[GLLB-SC] ordered Ge₁.₅Si₁.₅N₄ [P31c], +2% (0001) biaxial strain: electron band mass = 0.36 m₀